First-principles data

Q: What does rev-vdW-DF2 give for Al(dmap)Cl adsorbed on Al-terminated NiAl(100) (dmap: 1-dimethylamino-2-propoxide)?
A: The shortest Al_ads–Al_surf distance is 2.58 Å, the shortest O–Al bond length between adsorbate and surface is 1.88 Å, the shortest Cl–Al bond length between adsorbate and surface is 2.37 Å, the maximum C-C bond length within the adsorbate is 1.53 Å, the intra-adsorbate Al–O bond length is 1.90 Å and the intra-adsorbate C–O bond length is 1.44 Å.